DFT results

(101) face of α-cristobalite SiO2 carrying 2.4 OTMS and 2.4 OH per nm², recoil ejection of OH from the surface, whole OH group kicked along the outward surface normal, 1 O–Si bond to the surface, group's O atom 4.38 Å below the topmost atom, 1.63 nm² cell, 0 K
functional: r2SCAN meta-GGA
remark: on a coarse k-mesh that may miss the band edges
computed band-gap energy of the slab before the impulse is applied: 6.01 eV

S at the Σ = 5 (310)[001] symmetric tilt grain boundary in bcc W, solute in interstitial positions, 1.26 per nm² of boundary area
functional: r2SCAN meta-GGA
minimum S–W separation: 2.36 Å
Bader charge on the sulfur solute: -1.44 e
GB expansion along the plane normal, referenced to the clean GB: 0.10 Å

FE Hf0.5Zr0.5O2(001) (Pca2_1) between Si-terminated CoSi2(001) plates with no voltage across them, 8 cation planes thick, ordered alloy, fluorite-type CoSi2 strained to fit the film, abrupt single-domain model, polarization counted from cubic fluorite, with 1/2 F added for each outermost cation at its top interface, polarized away from the top interface, at the interface that the polarization points toward
functional: r2SCAN+rVV10
remark: not checked against measurements; the electrode is strained by up to 5.1%; an electrode reconstructed
interfacial Zr–Si contact density (Zr in the film, Si in the electrode): 15.1 per nm²
closest Zr(film)···Si(electrode) contact: 2.83 Å
interatomic distance averaged over Zr(film)···Si(electrode) contacts: 2.93 Å

amorphous In-Ga-Zn oxide (In:Ga:Zn = 1:3:6), Ga atom (with a share of the trapped electrons; neighbours O at 1.88, 1.91 and 1.92 Å; nearest metal Zn at 2.56 Å; 1.56 Å from the defect) at an O vacancy (charge 0; the missing O was bonded to 1 Ga and 3 Zn; nearest metals Zn at 1.4 Å, Ga at 1.6 Å, Zn at 2.4 Å, Zn at 2.6 Å and Zn at 3.3 Å)
functional: r2SCAN meta-GGA
remark: not checked against measurements; a learned potential made the glass; includes a lasting rearrangement of the glass; with the core hole its sign may differ
initial-state Ga 1s core-level shift (CLS) from the mean Ga binding energy in the defect-free film: -0.23 eV
change in the atom's initial-state Ga 1s binding energy on introducing the defect: -0.11 eV

4H-silicon carbide (space group P63mc), vanadium-on-Si substitution paired with a vacant C site, 4H polytype, charge +1, spin 1, on the hexagonal site of C and the hexagonal site of Si, about C3v symmetry, nucleus: V with 3 C at 2.01 to 2.02 Å, part of the defect and with the most spin
functional: r2SCAN on HSE06 geometries
Voronoi spin population of the atom: 1.621 electrons

pristine Mo(110), ordered monolayer of C6H6O (R-OH → RO* + ½ H2, R = phenyl), 3.58 molecules per square nanometre, with 1 in the computational cell
functional: rev-vdW-DF2
remark: this kind of calculation missed its lab check; such changes were mostly too negative; a ring has leant over, and binds through its carbons
ΔΦ: -1.21 eV

a-InGaZnO (In:Ga:Zn = 2:3:1), Ga atom (bonded to 4 O; 3.47 Å from the defect) at an O vacancy (charge 0; the missing O was bonded to 3 In; nearest metals In at 1.8 Å, In at 2.0 Å, In at 2.5 Å, Zn at 3.4 Å and Ga at 3.5 Å)
functional: HSE06 on r2SCAN geometries
remark: such values missed their lab check; a learned potential made the glass; the sign means little, as η is near 1
⁷¹Ga QCC (C_Q): -19.1 MHz

reduction [Sn(C2O4)(OH)3(H2O)]⁻ + 2 H⁺ + 2 e⁻ → [Sn(C2O4)(OH)(H2O)]⁻ + 2 H2O in aqueous solution, ligand, in any protonation state: oxalate
functional: PBE0-D3(BJ)/SMD//B3LYP-D4 with 12 explicit outer waters
remark: the method's mean absolute error on like measurements is 0.19 V
standard reduction potential vs. SHE: 0.19 V

MoSi2 (space group I4/mmm), B trapped at a vacancy of Mo, B next to 4 Si and 3 Mo
functional: r2SCAN meta-GGA
remark: not checked against measurements
ZPE-uncorrected E_bind(B_i–vacancy) with attraction taken as positive: 0.67 eV
interstitial B–vacancy binding energy including zero-point energy (positive = attractive): 0.67 eV

VN (vanadium nitride) (space group P-6m2), Pt interstitial defect
functional: PBEsol on r2SCAN geometries
remark: not checked against measurements; it pushes an atom of V off its site
solution energy of Pt relative to bulk Pt: 13.96 eV

clean h-La2O3(0001) surface, F atom (bonded to 3 La of the surface) of reacted HF (split into F (on La) and H (on O)), adsorption density 0.83 nm⁻²
functional: r2SCAN ΔSCF on r2SCAN+rVV10 geometries
remark: its lab check passed, but had no case like this; other products may be lower; a little less sure, as it converged slowly
F 1s binding energy (referenced to the vacuum level of the adsorbate-free surface, calibrated to one measured line): 688.00 eV

cobalt substituting for copper at the coincidence interface between Al-terminated θ-CuAl2(001) and N-terminated WC-type TaN(0001), substituting on the most compressed Cu site, one solute atom per 1.08 nm², matched at 3:15 surface cells, rotated by 15°, TaN strained by 0.1% and -3.7%
functional: r2SCAN meta-GGA
remark: not checked against measurements; an idealized interface, with no sites tried inside the TaN
segregation energy E_seg (zero: solute substituting in bulk CuAl2, negative: bound): 0.30 eV

Al5Mo (space group R-3c), interstitial C next to a vacancy of Al, vacancy on the 18e Al site, in a hole beside the vacant site
functional: PBEsol + defect scattering theory
remark: not checked against measurements
orientationally averaged specific residual resistivity (dilute limit): 42.7 μΩ cm per at.%

F adlayer on the Al-terminated Ni2Al3(10-11) surface, slab cell with a surface area of 1.21 nm²
functional: r2SCAN+rVV10//rev-vdW-DF2
remark: not checked against measurements
integral formation energy per adsorbate at 0.8 nm⁻², referred to gaseous F2: -5.05 eV
integral formation energy per adsorbate at 4.1 nm⁻², referred to gaseous F2: -4.92 eV

reaction Ni(CH2CHCH2)(Cp)* + H* → Ni(CH2CHCH2)* + CpH* on Ni/Si-terminated NiSi(111) precovered with 2.6 H per nm², slab cell with a surface area of 1.16 nm²
functional: r2SCAN+rVV10//rev-vdW-DF2
remark: the same calculation in rev-vdW-DF2 missed its lab check on clean surfaces' barriers; the layer rearranges into a higher form than its reference, and a lower one may exist; DFT didn't follow the whole path
E_act vs. separately adsorbed reactants: 0.98 eV

amorphous In-Ga-Zn oxide (In:Ga:Zn = 1:2:1), O atom (bonded to 1 In and 2 Ga; 2.73 Å from the defect) at interstitial H (charge -1; as a hydroxyl; nearest metals Ga at 2.4 Å, Zn at 2.6 Å, In at 3.0 Å, Ga at 3.1 Å and Ga at 3.5 Å)
functional: LAK on r2SCAN geometries
remark: such values missed their lab check; a learned potential made the glass; it may ionize in a larger cell; metals trap two of the electrons, and in HSE06 such forms are almost never as stable as charge +1
nuclear quadrupole coupling constant C_Q of ¹⁷O: 5.21 MHz